According to r2SCAN, interstitial Si (Si_i) in zinc-blende SiGe [F-43m] (ordered alloy, charge state +2) (remark: such values missed their lab check; one k-point can split like atoms by about 0.3 eV) has an initial-state Ge 2p binding-energy shift from the perfect crystal (mean over 6 atoms 2.9 Å from the defect's centre) of 0.85 eV.
At the r2SCAN level, substitutional N neighboring substitutional B (N_Ge–B_Ge) in Ge-I (at the experimental lattice parameters, charge state 0) (remark: such values missed their lab check; one k-point can split like atoms by about 0.3 eV) shows an initial-state Ge 2p binding-energy shift from the perfect crystal (mean over 3 atoms 2.9 Å from the defect's centre, the lower in value of 2 sorts there) of -0.12 eV, an initial-state Ge 2p binding-energy shift from the perfect crystal (mean over 3 atoms 2.9 Å from the defect's centre, the higher in value of 2 sorts there) of 0.49 eV, an initial-state Ge 2p binding-energy shift from the perfect crystal (mean over 2 atoms 4.0 Å from the defect's centre) of 0.10 eV, an initial-state Ge 2p binding-energy shift from the perfect crystal (mean over 3 atoms 5.0 Å from the defect's centre) of -0.01 eV and an initial-state Ge 2p binding-energy shift from the perfect crystal (mean over 3 atoms 5.1 Å from the defect's centre) of -0.10 eV.